Simulation summary

PBEsol run on Co3Rh (0001) surface (space group P6_3/mmc, No. 194), 4.1 Å thick film (remark: doubtful) finished: spin polarisation near the Fermi level = -45.18 %
r²SCAN+rVV10 run on MoSrF6 (space group Fm-3m, No. 225) finished: spin polarisation near the Fermi level = 100 %, largest spin moment on one atom = 1.297 μB
r²SCAN+rVV10 run on Ga4Co2Zr3 (space group P-6, No. 174), neutral cobalt on the gallium site (12-fold site), calculated in a cell of 27 atoms (remark: doubtful) finished: spin polarisation near the Fermi level = -8.93 %, net spin moment of the cell = 2.807 μB, largest spin moment on one atom = 1.945 μB
r²SCAN+rVV10 run on CoRh3Ti4 (space group P4/mmm, No. 123) (remark: doubtful) finished: spin polarisation near the Fermi level = 11.03 %